Calculated properties

cubic Cd3Na2Te4 (P-43m, cubic) was studied in PBE+D3(BJ) (remark: without LO-TO splitting), where its top zone-centre optical mode equals 231 cm⁻¹.
trigonal AlGa3N3Sb (P3m1, trigonal) was studied in vdW-DF-C09, where its volume per atom equals 15 Å^3/atom.
HfSiO4 (F-43m) was studied in GGA-PBE, where its lattice parameter along the a axis equals 8.244 Å, its calculated density equals 3.207 g/cm3, its average nearest-neighbour interatomic distance equals 1.684 Å, its shortest O–neighbor distance in the first coordination shell equals 1.633 Å and its maximum first-shell bond length around oxygen equals 1.633 Å. As measured, HfSiO4 (hafnon, zircon type, I41/amd) has a density of 6.976 g/cm³ (from X-ray cell).
tetragonal copper zinc tin sulfide (Cu2ZnSnS4) (I-4, tetragonal) was studied in B3LYP, where its calculated Eg (direct) equals 1.506 eV.